First-principles data

Calculations on BaCr(PO4)2 in C2/m (at 300 K) with r²SCAN+U yield a frequency below which heat is carried in 100 nm grains (50%) of 114 cm-1 and a frequency below which heat is carried in 100 nm grains (90%) of 387 cm-1.
Calculations on CaY2Se4 in Imma (at T = 300 K) with r²SCAN+rVV10 yield a frequency below which heat is carried in 100 nm grains (50%) of 64 cm-1 and a frequency below which heat is carried in 100 nm grains (90%) of 152 cm-1.
With r2SCAN meta-GGA, we obtain for alpha-Na2S2 in P-62m (at T = 300 K) a frequency below which heat is carried in 100 nm grains (50%) of 75 cm-1 and a frequency below which heat is carried in 100 nm grains (90%) of 152 cm-1.
Calculations on SnGeSe2 in Pmc21 (at 600 K) with r²SCAN+rVV10 yield a frequency below which heat is carried in 100 nm grains (50%) of 45 cm-1 and a frequency below which heat is carried in 100 nm grains (90%) of 102 cm-1.
With r²SCAN+rVV10, we obtain for α-SrBr2 (at T = 300 K) a frequency below which heat is carried in 100 nm grains (50%) of 28 cm-1 and a frequency below which heat is carried in 100 nm grains (90%) of 120 cm-1.
Calculations on Gd7O12 in R-3 (at T = 600 K) with r2SCAN meta-GGA yield a frequency below which heat is carried in 100 nm grains (50%) of 52 cm-1 and a frequency below which heat is carried in 100 nm grains (90%) of 148 cm-1.
Calculations on La2WN4 in Fddd (at T = 600 K) with r2SCAN meta-GGA yield a frequency below which heat is carried in 100 nm grains (50%) of 62 cm-1 and a frequency below which heat is carried in 100 nm grains (90%) of 219 cm-1.
With r²SCAN+rVV10, we obtain for CrPSe3S in C2/m (at 300 K) a frequency below which heat is carried in 100 nm grains (50%) of 46 cm-1 and a frequency below which heat is carried in 100 nm grains (90%) of 106 cm-1.
Calculations on MgAuF5 in P-1 (at T = 300 K) with r2SCAN meta-GGA yield a frequency below which heat is carried in 100 nm grains (50%) of 65 cm-1 and a frequency below which heat is carried in 100 nm grains (90%) of 346 cm-1.
With r²SCAN+U, we obtain for 6H-Ba3Cr2MoO9 (at T = 300 K) a frequency below which heat is carried in 100 nm grains (50%) of 73 cm-1 and a frequency below which heat is carried in 100 nm grains (90%) of 276 cm-1.
With r2SCAN meta-GGA, we obtain for Ca3N2 in Ia-3 (at 600 K) a frequency below which heat is carried in 100 nm grains (50%) of 71 cm-1 and a frequency below which heat is carried in 100 nm grains (90%) of 189 cm-1.
With r2SCAN meta-GGA, we obtain for ZrPtSn in F-43m (at T = 600 K) a frequency below which heat is carried in 100 nm grains (50%) of 82 cm-1 and a frequency below which heat is carried in 100 nm grains (90%) of 152 cm-1.
Calculations on MgNiTi2O6 in R3 (at 600 K) with r²SCAN+U yield a frequency below which heat is carried in 100 nm grains (50%) of 104 cm-1 and a frequency below which heat is carried in 100 nm grains (90%) of 272 cm-1.
Calculations on SrAlB3O7 in Cmme (at 600 K) with r2SCAN meta-GGA yield a frequency below which heat is carried in 100 nm grains (50%) of 188 cm-1 and a frequency below which heat is carried in 100 nm grains (90%) of 669 cm-1.
With r²SCAN+U, we obtain for 12R-Ba4CeMn3O12 (at T = 600 K) a frequency below which heat is carried in 100 nm grains (50%) of 84 cm-1 and a frequency below which heat is carried in 100 nm grains (90%) of 344 cm-1.
Calculations on MgZnTe2 in Pmn21 (at 300 K) with r²SCAN+rVV10 yield a frequency below which heat is carried in 100 nm grains (50%) of 47 cm-1 and a frequency below which heat is carried in 100 nm grains (90%) of 88 cm-1.
With r2SCAN meta-GGA, we obtain for Sr3B2S6 in C2/c (at 600 K) a frequency below which heat is carried in 100 nm grains (50%) of 53 cm-1 and a frequency below which heat is carried in 100 nm grains (90%) of 110 cm-1.
With r²SCAN+rVV10, we obtain for SrCa2SnSe4 in P2/m (at T = 300 K) a frequency below which heat is carried in 100 nm grains (50%) of 67 cm-1 and a frequency below which heat is carried in 100 nm grains (90%) of 150 cm-1.
Calculations on La3Bi5O12 in I-43m (at T = 600 K) with r2SCAN meta-GGA yield a frequency below which heat is carried in 100 nm grains (50%) of 29 cm-1 and a frequency below which heat is carried in 100 nm grains (90%) of 127 cm-1.
Calculations on Mg2Ga2Se3S2 in P-3m1 (at 300 K) with r²SCAN+rVV10 yield a frequency below which heat is carried in 100 nm grains (50%) of 76 cm-1 and a frequency below which heat is carried in 100 nm grains (90%) of 122 cm-1.
Calculations on spinel Y2CdS4 in Fd-3m (at 600 K) with r²SCAN+rVV10 yield a frequency below which heat is carried in 100 nm grains (50%) of 47 cm-1 and a frequency below which heat is carried in 100 nm grains (90%) of 146 cm-1.
With r2SCAN meta-GGA, we obtain for La3CuO6 in P2/m (at T = 300 K) a frequency below which heat is carried in 100 nm grains (50%) of 83 cm-1 and a frequency below which heat is carried in 100 nm grains (90%) of 330 cm-1.
With r2SCAN meta-GGA, we obtain for Cu3NbSe2S2 in Cmm2 (at T = 600 K) a frequency below which heat is carried in 100 nm grains (50%) of 46 cm-1 and a frequency below which heat is carried in 100 nm grains (90%) of 69 cm-1.
Calculations on CaSmCuO3Cl in P4/nmm (at T = 300 K) with r2SCAN meta-GGA yield a frequency below which heat is carried in 100 nm grains (50%) of 118 cm-1 and a frequency below which heat is carried in 100 nm grains (90%) of 474 cm-1.
Calculations on matlockite-type BaIF in P4/nmm (at T = 600 K) with r²SCAN+rVV10 yield a frequency below which heat is carried in 100 nm grains (50%) of 53 cm-1 and a frequency below which heat is carried in 100 nm grains (90%) of 94 cm-1.
Calculations on Cd2Ge2As3P in C2 (at T = 300 K) with r²SCAN+rVV10 yield a frequency below which heat is carried in 100 nm grains (50%) of 53 cm-1 and a frequency below which heat is carried in 100 nm grains (90%) of 124 cm-1.
Calculations on CdI2-type VCl2 (at T = 300 K) with r²SCAN+U+rVV10 yield a frequency below which heat is carried in 100 nm grains (50%) of 86 cm-1 and a frequency below which heat is carried in 100 nm grains (90%) of 147 cm-1.
With r2SCAN meta-GGA, we obtain for HoMoO4F in P2_1/c (at T = 300 K) a frequency below which heat is carried in 100 nm grains (50%) of 56 cm-1 and a frequency below which heat is carried in 100 nm grains (90%) of 332 cm-1.
With r²SCAN+rVV10, we obtain for BiI2Br in C2/m (at T = 300 K) a frequency below which heat is carried in 100 nm grains (50%) of 22 cm-1 and a frequency below which heat is carried in 100 nm grains (90%) of 109 cm-1.
Calculations on MgCr2Se4 in Fd-3m (at T = 300 K) with r2SCAN meta-GGA yield a frequency below which heat is carried in 100 nm grains (50%) of 61 cm-1 and a frequency below which heat is carried in 100 nm grains (90%) of 128 cm-1.
With r2SCAN meta-GGA, we obtain for LaAl3(BO3)4 in R32 (at T = 300 K) a frequency below which heat is carried in 100 nm grains (50%) of 129 cm-1 and a frequency below which heat is carried in 100 nm grains (90%) of 294 cm-1.
With r2SCAN meta-GGA, we obtain for DyNiSb in F-43m (at T = 300 K) a frequency below which heat is carried in 100 nm grains (50%) of 87 cm-1 and a frequency below which heat is carried in 100 nm grains (90%) of 146 cm-1.